Calculated properties

Compound; Symmetry; Theory; Result
Ta₃FeN; Cmcm, orthorhombic; DFT (r2SCAN); "density of states at the Fermi energy including spin-orbit interaction 0.59 per eV per atom; cohesive energy with SOC 7.00 eV per atom"
Pt₁₂Al₃Sb; P4/mmm, tetragonal; DFT (r2SCAN); density of states at the Fermi energy including spin-orbit interaction 0.36 per eV per atom
HfNbMo₄; Cmmm, orthorhombic; DFT (r2SCAN); density of states at the Fermi energy including spin-orbit interaction 0.48 per eV per atom
CaPtSn₂; P2₁/m, monoclinic; DFT (r2SCAN); density of states at the Fermi energy including spin-orbit interaction 0.38 per eV per atom